Co7Ni2 (P-31m), (0001) surface, 12.0 Å film / DFT-PBEsol / calculated VBM–CBM gap 0.00 eV
AlBiO$_{4}$(100) slab (Cmmm), 9.7 Å thick film / DFT-HSE06 / calculated VBM–CBM gap 0.00 eV
Sb$_{2}$Se$_{2}$Te (R$\bar{3}$m), S$_{Se}$ center, 1 of 14 replaced / HSE06+D3(BJ) (remark: doubtful: it includes the strain energy of another functional's geometry) / ΔE$_{sub}$ 0.02 eV
Nb$_{3}$WMo$_{8}$(001) slab (Immm), 4.7 Å thick film / HSEsol / mean density of states in a window of roughly ±0.2 eV centred on E$_{F}$ 1.109 states/eV per atom
Ca$_{4}$GaP (P4/mmm), neutral P$_{i}$ center, 24-atom supercell, referenced to the pure elements / DFT-HSE06 (remark: doubtful: it includes the strain energy of another functional's geometry) / E$_{form}$ -1.39 eV
aluminum antimonide (AlSb) (P4$_{2}$/mnm), neutral V$_{Al}$ center, Al-rich environment, 32 atoms per supercell / r2SCAN+D4 (remark: doubtful) / E$_{form}$ 2.85 eV
Mn$_{2}$Ga (Fmmm) / optPBE-vdW / total magnetic moment per atom 1.99 μB/atom; vs lab value: Mn2Ga (D022, I4/mmm): saturation moment per atom = 0.47 μB
Ag4TeO4S (P213) / MS1 / calculated widest DOS gap near the Fermi level E$_{F}$ 1.023 eV / calculated energy of the lowest unoccupied state relative to the highest occupied state 1.023 eV
CoRhPtAl4 (C2/m) / SevenNet-l3i5 (machine-learned potential) / volume 14.4 A^3/atom
PdBaSbO6 (P312, #149) / DFT-PBEsol / bulk modulus K 93 GPa
BaCuCrTe$_{3}$ (P2$_{1}$/m) / MS1 / maximum atom-resolved spin moment 3.166 μ_B
WMoSi$_{2}$(110) slab (P4mm), 6.7 Å thick film / MS-PBEl / calculated VBM–CBM gap 0.00 eV
ThCr2Si2-type SrCo$_{2}$Si$_{2}$(100) slab, 3.9 Å thick film / mBEEF / E$_{vac}$ − E$_{F}$ 3.57 eV
Sc$_{5}$NiAg$_{4}$, (110) film, roughly 9 angstroms thick, using the ordered phase's crystallographic axes, outermost silver atoms replaced by cadmium / DFT-r2SCAN / E$_{vac}$ − E$_{F}$ 3.88 eV
Sc$_{4}$IrPt$_{2}$Zn (R$\bar{3}$m), Zr$_{Sc}$ center (8-fold site), 1 of 16 replaced / DFT-HSE06 / ΔE$_{sub}$ 0.64 eV
Sc$_{4}$AgZn$_{5}$(110) slab (P4/mmm), 9.3 Å thick film / HSEsol (remark: doubtful: it includes the strain energy of another functional's geometry) / γ$_{surf}$ 1.41 J/m^2
CaYAuAg (F-43m), (110) surface, 5.0 Å film / DFT-r2SCAN / mean density of states in a window of roughly ±0.2 eV centred on E$_{F}$ 0.925 states/eV per atom
V$_{5}$GaGe$_{2}$(101) slab (I4/mcm), 8.5 Å thick film / DFT-HSE06 / mean density of states in a window of roughly ±0.2 eV centred on E$_{F}$ 0.416 states/eV per atom
Au$_{5}$CuBi$_{4}$(110) slab (I4), 12.1 Å thick film / DFT-r2SCAN / mean density of states in a window of roughly ±0.2 eV centred on E$_{F}$ 0.472 states/eV per atom
Tl$_{2}$PbHfS$_{4}$ (C2/c) / DFT-HSE06 / calculated widest DOS gap near the Fermi level E$_{F}$ 1.428 eV / calculated energy of the lowest unoccupied state relative to the highest occupied state 1.428 eV
Rh$_{3}$NiGa$_{2}$(11$\bar{2}$0) slab (P$\bar{3}$m1), 8.4 Å thick film / r2SCAN+rVV10 / total magnetic moment per atom 0.31 μB/atom
Rb$_{2}$NaRhBr$_{6}$ (P$\bar{3}$m1), neutral F$_{i}$ center, 30-atom supercell, referenced to the pure elements / DFT-PBEsol / E$_{form}$ -1.12 eV
La$_{3}$YSb$_{4}$ (Cmmm), Lu$_{Y}$ center, 1 of 4 replaced / DFT-PBEsol / mean density of states in a window of roughly ±0.4 eV centred on E$_{F}$ 0.198 states/eV per atom
Ti$_{3}$RhCo$_{2}$Ir$_{6}$ (P2/m) / DFT-PBEsol / bulk modulus K 298 GPa